Simulation summary

Ca1 Rh2 Sr1 Zn1 (space group No. 44) by DFT (LDA) (remark: doubtful: it includes the strain energy of another functional's geometry) => E_f -0.37 eV atom⁻¹
Rh1 Sn2 (space group No. 225) by DFT (PBEsol) => E_f -0.45 eV atom⁻¹
Cu1 Mg2 Zr1 (space group No. 139) by DFT (r2SCAN) => E_f -0.08 eV atom⁻¹
Cd3 In3 P3 S2 Se1 (space group No. 8) by SG4 => E_f -0.34 eV atom⁻¹
Mg1 Pd2 Zr1 (space group No. 225) by DFT (PBEsol) => E_f -0.69 eV atom⁻¹
Cu1 O4 Re1 (space group No. 82) by mBEEF => E_f -1.40 eV atom⁻¹
H2 Hf1 Se1 (space group No. 31) by TPSS (remark: doubtful: it includes the strain energy of another functional's geometry) => E_f -0.82 eV atom⁻¹
antiperovskite Er3InC (space group Pm-3m) by DFT (r2SCAN) (remark: not the ground state) => E_f -0.90 eV atom⁻¹
Co1 Sc1 Zn1 Zr1 (space group No. 99) by hybrid DFT (HSE06) => E_f -0.44 eV atom⁻¹
Pd2 Pt1 Ti1 (space group No. 63) by SOGGA11 => E_f -0.76 eV atom⁻¹
ordered Sn0.8Ge0.2Se (space group No. 79) by DFT (r2SCAN) => E_f -0.35 eV atom⁻¹
2H-CuGaO2 (space group No. 194) by DFT (r2SCAN) => E_f -1.54 eV atom⁻¹
Al1 H2 Na1 (space group No. 63) by WC => E_f -0.14 eV atom⁻¹
Na2 S1 Se3 Si1 Sr1 (space group No. 8) by hybrid DFT (HSE06) => E_f -1.31 eV atom⁻¹
H6 Pd1 Pt1 (space group No. 148) by DFT (r2SCAN) => E_f 0.07 eV atom⁻¹
ordered Ba5In0.5Ga0.5 (space group No. 139) by rev-vdW-DF2 => E_f -0.16 eV atom⁻¹
ordered K0.5Na0.5AgTe (space group No. 164) by r²SCAN+rVV10 (remark: doubtful: it includes the strain energy of another functional's geometry) => E_f -0.68 eV atom⁻¹
Al1 Au2 La1 Zn1 (space group No. 119) by hybrid DFT (HSE06) (remark: doubtful: it includes the strain energy of another functional's geometry) => E_f -0.68 eV atom⁻¹
La2Pd3Ge (space group R-3m) by rSCAN (remark: doubtful: it includes the strain energy of another functional's geometry) => E_f -0.82 eV atom⁻¹
InTiGa2 (space group P4/mmm) by MS2 => E_f -0.26 eV atom⁻¹
Ti2H (space group C2/m) by PET-OMAD-S (machine-learned potential) => E_f -0.28 eV atom⁻¹
Cd1 Hg2 Te6 Zn3 (space group No. 156) by PET-MAD-S 1.6+D3(BJ) (machine-learned potential) => E_f -0.42 eV atom⁻¹
O4 Ru1 V1 (space group No. 65) by mBEEF (remark: doubtful: the cells may be in different spin or electronic states, so their differences needn't come from the stated change) => E_f -1.87 eV atom⁻¹
SrPd2Au (space group R-3m) by DFT (r2SCAN) => E_f -0.55 eV atom⁻¹
LaZnAl (space group Imm2) by hybrid DFT (HSE06) (remark: doubtful: it includes the strain energy of another functional's geometry) => E_f -0.50 eV atom⁻¹
Al1 Cu1 Pd1 Zr1 (space group No. 216) by hybrid DFT (HSE06) (remark: doubtful: it includes the strain energy of another functional's geometry) => E_f -0.71 eV atom⁻¹
ordered Ba0.5Sr0.5La2ZnO5 (space group No. 97) by DFT (r2SCAN) => E_f -3.06 eV atom⁻¹
ordered ZnS0.25Se0.5Te0.25 (space group No. 121) by BEEF-vdW => E_f -0.68 eV atom⁻¹
ordered NbSi0.75Ge0.25S (space group No. 121) by HSE06+D3(BJ) (remark: doubtful: it includes the strain energy of another functional's geometry) => E_f -0.89 eV atom⁻¹
Ge1 Ni2 (space group No. 194) by DFT (PBEsol) => E_f -0.33 eV atom⁻¹; vs observed: Ge1 Ni2 (Pnma): formation enthalpy = -26.3 kcal/mol (298 K)
Na1 Rb1 Se1 (space group No. 129) by r²SCAN+D4 => E_f -1.29 eV atom⁻¹
Cd2 Hg3 S6 Zn1 (space group No. 8) by hybrid DFT (HSE06) => E_f -0.54 eV atom⁻¹